DFT results

At the r2SCAN+rVV10 level, a neutral vacancy on the nitrogen sublattice in YInAl2N4 (I-4, no. 82) (40-atom supercell, referenced to the pure elements) (remark: doubtful: it includes the strain energy of another functional's geometry) shows a formation energy of 3.78 eV.
According to r²SCAN, nickel at the aluminum position in θ-Al2Cu (I4/mcm, no. 140) (Ni doping level: 3.12%) has a density of states within about 0.4 eV of the Fermi level of 0.328 states/eV per atom.
At the r²SCAN level, Br substituting for O (next to 2 Sc and 1 Ta) in wolframite-type ScTaO4 (P2/c) (1 in 16) shows a substitution energy of 6.28 eV.
According to r²SCAN, YScPd (P-62m, no. 189) has a formation energy of -0.66 eV per atom.
At the HSE06 level, Ag3InTiSe4 (P-43m, no. 215) shows a calculated band gap of 2.16 eV.
According to LDA, the BiSO(100) surface (I4/mmm, no. 139) (d_slab = 7.8 Å) has an electron affinity of 4.04 eV.
At the PET-OMat-S+D3(BJ) (machine-learned potential) level, Bi6As2SbS11 (P1, no. 1) (small pair separation) (remark: doubtful: the cells may differ in a second way, such as a distortion that only some of them made, so their differences needn't come from the stated change) shows an interaction energy of the pair (negative for attraction) of -1.548 eV.
At the PET-MAD-S 1.6 (machine-learned potential) level, Ag2AuNTe4 (P-421m) (remark: doubtful: it relaxed to a cell whose proportions differ from the given one's by over 8%) shows a volume of 27.1 Å³ per atom.